Computed values

Formula & Theory & Internuclear distance R(Cl–Cl) of the broken bond in the product structure [Å] & Mayer bond order between the formerly bonded Cl atoms in the product & Shorter new Rh-Cl bond length in the product [Å] & Mayer bond order, Rh–Cl (shorter new bond, product) & Product Rh-Cl bond length, longer new bond [Å] & Rhodium–chlorine Mayer bond order, longer new bond in the product \\
\hline
gas-phase oxidative addition of Cl$_{2}$ to Rh(CH$_{2}$CHCH$_{2}$)(CO)$_{2}$ to form Rh(CH$_{2}$CHCH$_{2}$)Cl$_{2}$(CO)$_{2}$ & ωB97X-D3(BJ) & 4.69 & 0.08 & 2.34 & 0.93 & 2.35 & 0.93 \\